At the r²SCAN+rVV10 level, the reaction Si-Si + H2 → Si-H + H-Si of one molecule with one Si-Si bond in silicon-rich hydrogenated amorphous silicon nitride (SiN:H) with 13% H (modelled as Si52N56H16) (at one 2.26 Å bond picked for a low transition state, with the attacked Si bonded to 3 N and 1 Si, and the leaving Si to 3 N and 1 Si at angles of 96°, 109° and 122° to the bond, at the transition state) (remark: the glass is a bond-switching model; a higher saddle may lie on the way) shows an imaginary wavenumber with the rest of the glass held still of 1320 cm-1, a distance from the attacked Si to the leaving Si of 2.76 Å, a distance from the attacked Si to the molecule's attacking H of 1.49 Å, a distance from the molecule's attacking H to the transferred H of 3.04 Å and a distance from the leaving Si to the transferred H of 1.93 Å.
According to rev-vdW-DF2, Al(CH3)2F* dissociation into Al(CH3)F* and CH3* on the Al/Co-terminated CoAl(110) surface (remark: this method missed its lab check) has an activation barrier from the adsorbed reactant of 0.23 eV and an energy of the transition state relative to the gas-phase reactant of -1.02 eV.
According to r²SCAN on HSE06 geometries, Mn incorporated on the Ga sublattice next to interstitial F (Mn_Ga–F_i) in hexagonal GaN (charge +1, spin 1, about Cs symmetry, nucleus: Ga with 4 N at 1.93 to 1.98 Å, 3.23 Å from the atom with the most spin, mean of 2 alike) (remark: may be spin-contaminated) has a quadrupole coupling eQVzz/h of ⁶⁹Ga of 19.4 MHz and a net spin on the atom (in its Voronoi cell) of 0.005 electrons.
At the HSE06-D3//r²SCAN+rVV10 level, ZnEt2 adsorbed on chlorinated α-Al2O3(0001), with 5.1 terminal Cl and 5.1 bridging OH per nm² (not dissociated, surface concentration 0.73E14 cm-2) (remark: not checked against measurements) shows an adsorption energy (negative if bound) of -0.40 eV.
At the HISS level, B incorporated on the Al sublattice next to interstitial H (B_Al–H_i) in wurtzite AlN (net spin moment: 1 μB for charge 0, 0 μB for charge -1, metastable defect configuration for charge 0) (remark: one charge is never the lowest (negative U); such values missed their lab check) shows a vertical emission energy if radiative (electron capture at charge 0) of 3.27 eV, a vertical photoionization energy (electron release from charge -1) of 5.12 eV, a vertical emission energy if radiative (hole capture at charge -1) of 1.50 eV and a vertical photoionization energy (hole release from charge 0) of 3.35 eV.
According to HSE06, Ca incorporated on the Hf sublattice next to Ta incorporated on the Hf sublattice (Ca_Hf–Ta_Hf) in monoclinic HfO2 in P2_1/c, #14 (charge -2, spin 1/2, about C1 symmetry, nucleus: Hf with 7 O at 2.06 to 2.25 Å, 3.43 Å from the atom with the most spin) (remark: hardly checked against measurements for such a metal; the isotropic part lacks core polarization) has a principal ¹⁷⁷Hf hyperfine value (smallest in size) of 9.19 MHz, a principal ¹⁷⁷Hf hyperfine value (middle in size) of 9.42 MHz and a principal ¹⁷⁷Hf hyperfine value (largest in size) of 10.3 MHz.
According to r²SCAN ΔSCF on r²SCAN+rVV10 geometries, an S atom (in C2H5S; bonded to C, and to 2 Zr of the surface) of reacted EtSH (split into C2H5S (on Zr) and H (on O)) on bare monoclinic ZrO2(001) (coverage 0.93 per nm²) (remark: its lab check passed, but had no case like this; the surface is metastable, as it has a lower form; other products may be lower) has a core-level S 2p3/2 binding energy (from the vacuum level of the adsorbate-free surface, calibrated to one measured line) of 167.10 eV.
At the LDA + Kubo-Greenwood on PBEsol geometries level, a random distribution of Mo on the Si sublattice of MoSi2 in I4/mmm, #139 (9% of Si sites or 5.8 defects per 100 total sites, initial magnetic moments parallel, no phonons, isotropic average) (remark: the true value may be far higher, owing to localization; the host has few or slow carriers, so it may be off severalfold; run without spin, though such a defect may be magnetic; relaxed without spin) shows a residual resistivity of one spin channel alone (spin parallel to the starting moments) of 780 μΩ cm and a residual resistivity of one spin channel alone (spin antiparallel to the starting moments) of 780 μΩ cm.
At the B2GP-PLYP-D3(BJ)//ωB97X-D3(BJ) level, the gas-phase dissociative electron attachment e⁻ + PdH(hfac) → PdH⁻ + hfac (hfac: hexafluoroacetylacetonato) (remark: not checked against measurements) shows a thermochemical threshold energy at 0 K of 1.75 eV.
At the ωB97M-V//ωB97X-D3(BJ) level, the gas-phase dissociation CuF(hfac)⁺ → Cu(hfac)⁺ + F (hfac: hexafluoroacetylacetonato) (remark: not checked against measurements; a ground state's spin is unsure) shows a dissociation energy at 0 K of 2.44 eV.
At the r2SCAN level, GaAlAs2 (P-4m2) with Be on 6.25% of the Ga sites (6.8×10²⁰ cm⁻³) (ordered alloy, periodic array of neutral dopants, at the undoped r2SCAN lattice, no spin-orbit coupling) (remark: the same calculation in HSE06 missed its lab check) shows a rise of the absorption edge of 0.285 eV, an optical effective mass of the holes of 0.489 m_e and a unscreened plasma energy of 1.39 eV.
According to rev-vdW-DF2, the reaction Ru(CH2CHCHCH2)(PhEt)* → Ru(CH2CHCHCH)(PhEt)* + H* on Ru(0001) precovered with 7.5 O per nm² (1.59 nm² cell, PhEt: ethylbenzene) (remark: this method missed its lab check on clean surfaces' barriers; the barrier may be far too high, as the path may not begin at the reactant's lowest pose) has an energy of the transition state relative to the gas-phase reactant of -1.60 eV and an energy of the transition state less that on the clean surface, both relative to the gas of 1.47 eV.